First-principles data

Mo(110) with its terrace covered by 8.0 F per nm², etch step *MoF4 + *F → MoF5(g) (the Mo is an adatom, and takes F from the terrace), 1.12 nm² cell by r2SCAN+rVV10 → Mo-F distance at the transition state (a bond that the reaction forms) 2.35 Å, Mo-F distance at the transition state (a bond that the reaction breaks, shorter of two) 2.08 Å, Mo-F distance at the transition state (a bond that the reaction breaks, longer of two) 3.81 Å, lower bound on the transition state's imaginary frequency 67 cm-1